Calculated properties

formula; case; theory; remark; result
bare TiN(100); reaction SiMe2Cl2 → SiMe2Cl* + Cl* (SiMe2Cl2 = dichlorodimethylsilane), 1.16 nm² cell, gas at 10 Pa; transition-state theory on optB88-vdW//r2SCAN+rVV10; "r2SCAN+rVV10 missed its lab check on sticking probabilities; a lower path may exist; the product can fall back, so it assumes a further step that takes 1 s"; "log10 of the net rate per site in s⁻¹, ignoring competing reactions (150 °C) 2.3; log10 of the net rate per site in s⁻¹, ignoring competing reactions (250 °C) 1.1; log10 of the net rate per site in s⁻¹, ignoring competing reactions (350 °C) -1.2; log10 of the net rate per site in s⁻¹, ignoring competing reactions (450 °C) -2.8"
amorphous WO3 with 4.1 OH per nm² (a model of tungsten's native oxide), carrying the product of O-H* + MoO2Cl2 → O-MoO2Cl* + HCl; reaction MoO2Cl* + H2 → MoHO2* + HCl, in-plane cell area 1.46 nm², pressure of the gas 10 Pa; transition-state theory on HSE06-D3(BJ)//r2SCAN+rVV10; "not checked against measurements; a lower path may exist; one patch of a glass that a learned potential made; the precursor's own reaction is doubtful"; "log10 of the net rate per site in s⁻¹, ignoring competing reactions (150 °C) -12.7; log10 of the net rate per site in s⁻¹, ignoring competing reactions (250 °C) -9.8; log10 of the net rate per site in s⁻¹, ignoring competing reactions (350 °C) -7.8; log10 of the net rate per site in s⁻¹, ignoring competing reactions (450 °C) -6.4"
amorphous TiO2 with 4.1 OH per nm²; "reaction [C6H5N]H* + Ti(NMe2)4 → [C6H5N]Ti(NMe2)3* + HNMe2 (Ti(NMe2)4 = tetrakis(dimethylamido)titanium) at a full inhibitor layer of aniline (bound by aniline + OH* → C6H6N* + H2O; 2.7 per nm²), 1.46 nm² cell, gas at 10 Pa"; transition-state theory on rev-vdW-DF2//r2SCAN+rVV10; "not checked against measurements; one patch of a glass that a learned potential made; with estimated vibrations"; "log10 of the net rate per site in s⁻¹, ignoring competing reactions (150 °C) -8.8; log10 of the net rate per site in s⁻¹, ignoring competing reactions (250 °C) -8.4; log10 of the net rate per site in s⁻¹, ignoring competing reactions (350 °C) -8.1"
amorphous SiO2 surface bearing 4.1 OH groups per nm²; "reaction O-H* + AlEt3 → O-AlEt2* + C2H6 (AlEt3 = triethylaluminium) at a full inhibitor layer of (dimethylamino)trimethylsilane (bound by SiMe3(NMe2) + H* → SiC3H9* + C2H7N; 2.8 per nm²), in-plane cell area 1.45 nm², pressure of the gas 10 Pa"; transition-state theory on r2SCAN+rVV10; "not checked against measurements; one patch of a glass that a learned potential made; the slab has a lower form; with estimated vibrations"; "log10 of the net rate per site in s⁻¹, ignoring competing reactions (150 °C) -14.8; log10 of the net rate per site in s⁻¹, ignoring competing reactions (250 °C) -12.7; log10 of the net rate per site in s⁻¹, ignoring competing reactions (350 °C) -11.2"